Simulation summary

## Mo8O15N [P-1]
r2SCAN results
ΔHf: -1.99 eV per atom

## Re-Os-Pt compound Re8OsPt [P-3m1]
r2SCAN results
ΔHf: -0.12 eV per atom

## magnesium titanium chloride Mg2TiCl6 [P-31m]
r2SCAN+U+rVV10 results
ΔHf: -2.06 eV per atom

## potassium copper titanium sulfide K2Cu2TiS4 [P42/mcm]
r2SCAN+rVV10 results
ΔHf: -1.24 eV per atom

## ordered Bi2Te1.5S1.5 [R3m]
r2SCAN+rVV10 results
ΔHf: -0.35 eV per atom

## titanium niobium oxide TiNbO4 [P21212]
r2SCAN results
ΔHf: -3.02 eV per atom

## potassium niobium selenide KNbSe2 [P-6m2]
r2SCAN+rVV10 results
ΔHf: -1.19 eV per atom

## Pd6TeS8 [Fm-3m]
r2SCAN+rVV10 results
ΔHf: -0.27 eV per atom

## beryllium aluminum boride Be5Al3B4 [P-43m]
r2SCAN results
ΔHf: -0.05 eV per atom

## ScMoB2O6 [R-3]
HSE06 results
ΔHf: -2.63 eV per atom

## Ge2SbTe2 [R3m]
r2SCAN+rVV10 results
ΔHf: -0.03 eV per atom

## rubidium silver aluminum antimonide Rb2AgAlSb2 [Ibam]
r2SCAN+rVV10 results
ΔHf: -0.44 eV per atom

## bismuth sulfide [R-3m]
r2SCAN+rVV10 results
ΔHf: -0.42 eV per atom
experiment: Bi2S3 (bismuthinite, Pnma): formation enthalpy -34.2 kcal/mol, or -0.297 eV/atom

## zirconium niobium selenide Zr2NbSe [P4/nmm]
r2SCAN results
ΔHf: -0.71 eV per atom

## Li2Ba2GeSbS2 [P-4m2]
vdW-DF3-opt2 results
ΔHf: -1.28 eV per atom

## AlLiGe2Si5As2 [C2/m]
r2SCAN results
ΔHf: -0.20 eV per atom

## lead lutetium copper selenide PbLuCuSe3 [Pnma]
HSE06 results
ΔHf: -1.13 eV per atom

## lithium copper sulfide LiCuS [F-43m]
r2SCAN results
ΔHf: -0.84 eV per atom

## Au-Be compound Au2Be [I4/mmm]
r2SCAN results
ΔHf: -0.12 eV per atom

## B1 magnesium selenide
HSE06 results
ΔHf: -1.40 eV per atom
experiment: formation enthalpy -272.3 kJ/mol (rocksalt, 298 K)

## BaNi4F12 [Im-3]
r2SCAN results
ΔHf: -2.41 eV per atom

## MgSc3N4 [Pm-3m]
r2SCAN results
ΔHf: -1.68 eV per atom

## Au-Zn-Al compound Au5Zn4Al [P4/mmm]
r2SCAN results
ΔHf: -0.24 eV per atom

## tungsten boride W3B2 [Immm]
PBEsol results
ΔHf: -0.25 eV per atom